Calculated properties

PBEsol gives NiYSi [P6_3/mmc, hexagonal] a bulk modulus of 112 GPa.

r2SCAN+D3(BJ) gives LaIBr2 [Cmc2_1, orthorhombic] (+2% uniaxial strain along [100]) a volume of 34.9 Å³/atom.

TPSSh gives HfPbK2Te4 [P2/m, monoclinic] a theoretical smallest direct gap of 0.979 eV.

MACE-MPA-0 (machine-learned potential) predicts that Cs2TeN2 [R-3m, rhombohedral] (remark: without LO-TO splitting) has a highest zone-center phonon frequency of 2153 cm-1.

LDA predicts that BiKO2 [C2/c, monoclinic] has a theoretical band gap of 1.72 eV.

r2SCAN predicts that Mo4Al [I4/m] has a density of states within about 0.2 eV of the Fermi level of 0.530 states/eV per atom, a Drude plasma energy (mean over directions) of 4.009 eV, a Drude plasma energy (in the basal plane) of 3.913 eV, a Drude plasma energy (along c) of 4.195 eV, a resistivity times mean free path, ρλ (mean over directions) of 13.47 10⁻¹⁶ Ω m² and a resistivity times mean free path, ρλ (in the basal plane) of 13.57 10⁻¹⁶ Ω m².

LDA predicts that Ag5Co [P4/mmm, tetragonal] (remark: doubtful: it includes the strain energy of another functional's geometry) has a formation energy of 0.23 eV/atom.

HISS predicts that MnSTe [F-43m, cubic] has a bulk modulus of 79 GPa.

r2SCAN gives Al2CoY [Cmcm, orthorhombic] (+1% uniaxial strain along [100]) a theoretical band gap of 0.00 eV.

r2SCAN+D3(BJ) gives GaCl2Br [C2/m, monoclinic] (at 3 GPa) a theoretical smallest direct gap of 4.258 eV.

r2SCAN predicts that Al4In3P4As3 [R3m, rhombohedral] (on the lattice of In3Al4P4Sb3) (remark: without LO-TO splitting) has a highest zone-center phonon frequency of 410 cm-1.

PBEsol gives ordered Cs1.5Rb0.5PdH4 [P-4, tetragonal] a static dielectric constant of 6.3.